First-principles data

NaIn2AsSe2 [No. 119]
functional: HSE06
calculated smallest direct band-gap energy E_g,dir: 1.34 eV
calculated band gap including spin-orbit coupling: 1.23 eV

yttrium scandate [No. 62], (021) slab
functional: r²SCAN+rVV10
surface energy: 1.86 J/m2

(NO2)8Ir(AsF6)7F6 [No. 2]
functional: r²SCAN+rVV10
remark: the magnetic order is undecided
net magnetic moment μ: 0.03 μ_B/atom

Ba16CaMn7I48 [No. 2]
functional: r²SCAN+U+rVV10
modulus of rigidity: 9 GPa
Young's modulus of elasticity: 24 GPa

In2GeSe [R-3m]
functional: r²SCAN+rVV10
net magnetic moment μ: 0.00 μ_B/atom

Sb3AsS6 [No. 26], temperature: 300, carriers: electrons, doping: 19
functional: r²SCAN
electron drift mobility along the second-best axis at room temperature from AMSET: 16 cm² V⁻¹ s⁻¹
POP share of the total electron scattering rate at room temperature (pure crystal): 95 %
inverse electron lifetime due to polar phonons in the impurity-free crystal at room temperature: 112.4 per ps
AMSET carrier mobility at an n-type doping level of 10¹⁹ cm⁻³ and T = 300 K: 53 cm² V⁻¹ s⁻¹
σ (AMSET, n_e = 10¹⁹ cm⁻³, T = 300 K): 85 S/cm
(S²σ)_max along the best-performing axis (n-type, T = 300 K, AMSET): 13.7 μW/(cm K²)

Zr2TaC3 [No. 139], germanium dissolved at low concentration
functional: r²SCAN
heat of solution of germanium on the carbon sublattice: 1.89 eV
ΔH_sol(Ge on C site) at saturation: 2.60 eV
misfit volume of substitutional germanium on the carbon sublattice: 12.8 Å³

KLuO2 [R-3m]
functional: r²SCAN
modulus of rigidity: 61 GPa
Young's modulus of elasticity: 151 GPa

CuBS2 [No. 122]
functional: HSE06
E_f: -0.46 eV per atom

ordered InAs0.75P0.25 [No. 25], N interstitial
functional: r²SCAN+rVV10
N–host binding energy for a single guest atom: -2.12 eV
relaxation volume Ω_rel of an interstitial nitrogen atom: 12.8 Å³
total magnetic moment of the cell with one extra N atom relative to the pristine cell: 1 Bohr magnetons

Ti2WSi2 [No. 127]
functional: PBEsol
mass density: 7.73 g cm⁻³
formation energy with respect to competing phases: -39 meV per atom
DOS at the Fermi level: 0.35 per eV per atom

Mg17InAl11 [No. 8]
functional: r²SCAN
mass density: 2.36 g cm⁻³
formation energy with respect to competing phases: 9 meV per atom
cohesive energy per atom: 2.47 eV per atom
DOS at the Fermi level: 0.31 per eV per atom